{"formula": "TaIrZn2", "sg": "F-43m", "case": "(110) facet, 10.9-Å-thick slab", "xc": "rVV10", "electron work function [eV]": 4.83}
{"formula": "MoRh2", "sg": "Pnma", "case": "(001) facet, 12.3-Å-thick slab", "xc": "r2SCAN+SOC", "electron work function [eV]": 4.28}
{"formula": "PdAl2", "sg": "Fm-3m", "case": "Co substituting for Pd, 1 in 8", "xc": "r2SCAN+rVV10", "electronic density of states near the Fermi level (within about 0.4 eV) [states/eV per atom]": 0.404}
{"formula": "PdNiGe2", "sg": "P21/m", "case": "gallium replacing germanium (8-fold site), doped with 6.25% gallium", "xc": "r²SCAN", "a-axis length [Å]": 5.567, "lattice parameter b [Å]": 3.487, "unit cell dimension c [Å]": 6.065, "average distance from the dopant site to its 8 nearest neighbors [Å]": 2.598, "relative change in volume per atom [%]": -0.208}
{"formula": "ordered Cd0.5Hg0.5S", "sg": "P4/mmm", "xc": "r2SCAN+rVV10", "optical reflectivity at a wavelength of 589 nm [%]": 29.77, "index of refraction at 589 nm": 3.384, "589 nm extinction coefficient": 0.234, "index of refraction at 193 nm": 1.333, "193 nm extinction coefficient": 1.722}
{"formula": "ScAgZnAl", "sg": "F-43m", "case": "(110) facet, 6.8-Å-thick slab", "xc": "optPBE-vdW", "electron work function [eV]": 4.27}
{"formula": "Co2Ag2Cu3", "sg": "Cm", "case": "Pd substituting for Ag (next to 4 Ag, 5 Co and 3 Cu), 1 in 10", "xc": "HSE06", "remark": "doubtful: the cells may be in different spin or electronic states, so their differences needn't come from the stated change", "degree of spin polarisation around EF [%]": -22.42, "total magnetic moment per cell [μ_B]": 19.94, "max. atomic spin moment ms [μ_B]": 2.265}
{"formula": "B2 NiAl", "xc": "HSE03", "electronic density of states near the Fermi level (within about 0.4 eV) [states/eV per atom]": 0.310}
{"formula": "TiFe4In", "sg": "F-43m", "xc": "WC", "remark": "doubtful", "electronic density of states near the Fermi level (within about 0.4 eV) [states/eV per atom]": 0.805, "degree of spin polarisation around EF [%]": -6.38, "max. atomic spin moment ms [μ_B]": 1.897}
{"formula": "BaIr", "sg": "P63/mmc", "case": "palladium replacing iridium (site 1 of 2), 1 of 16 replaced", "xc": "PBEsol", "electronic density of states near the Fermi level (within about 0.4 eV) [states/eV per atom]": 1.112}
{"formula": "rock-salt CrN", "sg": "Fm-3m", "case": "Ge substituting for Cr, 1 in 16", "xc": "PBEsol", "remark": "not the ground state", "electronic density of states near the Fermi level (within about 0.4 eV) [states/eV per atom]": 0.895, "degree of spin polarisation around EF [%]": 49.79, "total magnetic moment per cell [μ_B]": 29.1, "max. atomic spin moment ms [μ_B]": 1.764}
{"formula": "MnFe2Co", "sg": "P-6m2", "case": "(11-20) facet, 4.9-Å-thick slab", "xc": "r²SCAN", "remark": "doubtful", "specific surface energy [J/m2]": 1.77}
{"formula": "MoGe2", "sg": "P6222", "xc": "PBEsol", "calculated bandgap energy [eV]": 0.00, "lab value": "MoGe2 (phase not stated): band gap 0 eV (metallic, no gap)"}
{"formula": "PtNi6Zn2", "sg": "C2/m", "xc": "BEEF-vdW", "electronic density of states near the Fermi level (within about 0.2 eV) [states/eV per atom]": 1.151, "degree of spin polarisation around EF [%]": -56.32, "max. atomic spin moment ms [μ_B]": 0.374}
{"formula": "RhCoP", "sg": "P4/nmm", "case": "neutral P-on-Co antisite, 24-atom cell, from the pure elements", "xc": "HSE06", "remark": "doubtful: it includes the strain energy of another functional's geometry", "ΔEf [eV]": 1.25}
{"formula": "Eu2CN2Cl2", "sg": "C2/m", "xc": "PET-OMat-S (machine-learned potential)", "formation energy [eV atom⁻¹]": -1.66}
{"formula": "BaAgAuSnSe4", "sg": "C2", "case": "neutral Ag vacancy, 32-atom cell", "xc": "PBEsol", "calculated energy of the lowest unoccupied state relative to the highest occupied state [eV]": 0.000, "calculated widest gap in the density of states around EF [eV]": 0.439}
{"formula": "VSn2TaTe8", "sg": "P2/m", "xc": "r2SCAN+D3(BJ)", "formation energy [eV atom⁻¹]": -0.27}
{"formula": "chalcopyrite ZnSiN2", "case": "indium replacing zinc, 1 of 8 replaced", "xc": "r²SCAN", "substitution energy [eV]": 3.17}
{"formula": "AgCu2", "sg": "I4/mmm", "case": "neutral antisite silver on the copper sublattice, 27-atom cell, Cu-rich growth conditions", "xc": "BEEF-vdW", "remark": "doubtful: it includes the strain energy of another functional's geometry", "ΔEf [eV]": 0.17}
{"formula": "LaCrP2O8", "sg": "P-3", "xc": "r2SCAN+rVV10", "calculated widest gap in the density of states around EF [eV]": 3.474, "calculated energy of the lowest unoccupied state relative to the highest occupied state [eV]": 3.474}
{"formula": "CaTl2O4", "sg": "Cmcm", "case": "Ba substituting for Ca, 1 in 6", "xc": "r²SCAN", "calculated widest gap in the density of states around EF [eV]": 0.349, "calculated energy of the lowest unoccupied state relative to the highest occupied state [eV]": 0.349}
{"formula": "Mn2PtCu", "sg": "F222", "xc": "r²SCAN", "remark": "not the ground state", "longitudinal wave speed cL in a polycrystal [km s⁻¹]": 4.477, "transverse wave speed cT in a polycrystalline solid [km s⁻¹]": 2.291, "θD^el [K]": 315.8}
{"formula": "BiAlO3", "sg": "Pcca", "case": "(001) facet, 19.6-Å-thick slab", "xc": "PBEsol", "specific surface energy [J/m2]": 1.54}